DFT results

| compound | space group | functional | result |
|---|---|---|---|
| rhombohedral CdLa2MnO6 | R-3 | DFT (PBEsol) | density 7.056 g/cm³; mean distance to the nearest neighbour 2.025 Å; lattice constant a 5.767 Å; lattice constant c 13.26 Å; mean distance from the Cd site to its 6 nearest neighbours 2.246 Å |
| monoclinic Co2Cu5Ni5 | C2/m | DFT (r2SCAN) | density 9.209 g/cm³; mean distance to the nearest neighbour 2.458 Å; lattice constant a 10.61 Å; lattice constant b 3.450 Å; lattice constant c 8.017 Å; β of the conventional cell 116.3 ° |
| monoclinic KLaZr2O6 | C2/m | DFT (r2SCAN) | density 3.988 g/cm³; mean distance to the nearest neighbour 2.108 Å; lattice constant a 11.88 Å; lattice constant b 5.752 Å; lattice constant c 6.050 Å; β of the conventional cell 113.2 ° |
| orthorhombic LaIrAg | Imma | DFT (r2SCAN) | density 11.89 g/cm³; mean distance to the nearest neighbour 2.873 Å; lattice constant a 5.270 Å; lattice constant b 5.772 Å; lattice constant c 8.062 Å; mean distance from the Ag site to its 6 nearest neighbours 2.750 Å |